Calculated properties

1. Li$_{2}$NbAsO$_{6}$ (R3): DFT-PBEsol formation enthalpy -2.08 eV atom⁻¹
2. MgSnO$_{2}$ (P4/nmm): PBEsol+D3(BJ) (remark: doubtful: it includes the strain energy of another functional's geometry) formation enthalpy -1.96 eV atom⁻¹
3. Sr$_{2}$HfTiO$_{6}$ (P4/m): DFT-PBE formation enthalpy -3.26 eV atom⁻¹
4. BaYAu$_{2}$O$_{5}$ (P4/mmm): DFT-PBE formation enthalpy -1.46 eV atom⁻¹
5. Li$_{3}$Mg$_{2}$Bi$_{2}$ (C2/m): vdW-DF formation enthalpy -0.15 eV atom⁻¹
6. antimony tetroxide (I4$_{1}$/amd): DFT-PBEsol (remark: doubtful) formation enthalpy -1.17 eV atom⁻¹ [observed: SbO2 (phase not stated): formation enthalpy -475.2 kJ/mol]
7. SbInSe$_{2}$Te (R3m): PBE+D3(BJ) formation enthalpy -0.29 eV atom⁻¹
8. YGaO$_{3}$ (C2/m): DFT-r2SCAN (remark: doubtful: it includes the strain energy of another functional's geometry) formation enthalpy -2.96 eV atom⁻¹
9. AlB$_{5}$N$_{4}$P$_{2}$ (P3m1): rev-vdW-DF2 formation enthalpy -0.12 eV atom⁻¹
10. ScGaO$_{3}$ (R32): MACE-MPA-0 (machine-learned potential) formation enthalpy -2.79 eV atom⁻¹
11. zirconium monogermanide (Cmcm): DFT-PBE formation enthalpy -0.58 eV atom⁻¹
12. HfNbSi2 (Pmmn): MACE-MPA-0 (machine-learned potential) formation enthalpy -0.42 eV atom⁻¹
13. GaCo6InN2 (P4/mmm): PET-OMat-S (machine-learned potential) formation enthalpy -0.13 eV atom⁻¹
14. TiNbC$_{2}$ (P4/mmm): SevenNet-0 (machine-learned potential) formation enthalpy -0.75 eV atom⁻¹
15. Sn$_{2}$SH$_{2}$ (C2/m): rev-vdW-DF2 formation enthalpy -0.04 eV atom⁻¹
16. Sn5SSe4 (R-3m): DFT-PBEsol formation enthalpy -0.45 eV atom⁻¹
17. Sr2ZrTiO6 (P4/mmm): DFT (LDA) formation enthalpy -3.61 eV atom⁻¹
18. Hf$_{2}$VNi (P4/mmm): MACE-MPA-0 (machine-learned potential) formation enthalpy -0.17 eV atom⁻¹
19. AuGa$_{3}$ (Amm2): DFT-r2SCAN (remark: doubtful: it includes the strain energy of another functional's geometry) formation enthalpy 0.00 eV atom⁻¹
20. ZrSnS$_{4}$ (P-3m1): DFT-PBE (remark: doubtful: it includes the strain energy of another functional's geometry) formation enthalpy -0.95 eV atom⁻¹
21. Au$_{2}$CuIn$_{3}$Sn$_{6}$ (Cm): DFT-PBE formation enthalpy 0.04 eV atom⁻¹
22. WSSe (P-6m2): MACE-MPA-0 (machine-learned potential) (remark: doubtful: it includes the strain energy of another functional's geometry) formation enthalpy -0.64 eV atom⁻¹
23. Ag2AuI3 (P-3m1): r²SCAN+D3(BJ)-ATM (remark: doubtful: it includes the strain energy of another functional's geometry) formation enthalpy -0.26 eV atom⁻¹
24. Ag8MnO6 (R-3): PBE+U formation enthalpy -0.53 eV atom⁻¹
25. ReRu (R-3m): optB86b-vdW (remark: doubtful: it includes the strain energy of another functional's geometry) formation enthalpy 0.06 eV atom⁻¹
26. silica (Cm): DFT (LDA) (remark: doubtful: it includes the strain energy of another functional's geometry) formation enthalpy -3.01 eV atom⁻¹ [observed: SiO2 (phase not stated): formation enthalpy -911 kJ/mol]
27. Ag$_{3}$CuIn$_{8}$ (C222): DFT-PBEsol (remark: doubtful: it includes the strain energy of another functional's geometry) formation enthalpy -0.04 eV atom⁻¹
28. Si$_{2}$GeSn (Pmm2): DFT-PBEsol formation enthalpy 0.10 eV atom⁻¹
29. RbNaH$_{2}$O$_{2}$ (Pm): DFT (LDA) (remark: doubtful: it includes the strain energy of another functional's geometry) formation enthalpy -1.43 eV atom⁻¹
30. In5Sn (R32): PW91 formation enthalpy 0.02 eV atom⁻¹
31. Nb$_{4}$AsP$_{3}$ (C2): DFT-PBEsol (remark: doubtful: it includes the strain energy of another functional's geometry) formation enthalpy -1.00 eV atom⁻¹
32. NiMo (P4/mmm): SCAN (remark: doubtful: it includes the strain energy of another functional's geometry) formation enthalpy 0.06 eV atom⁻¹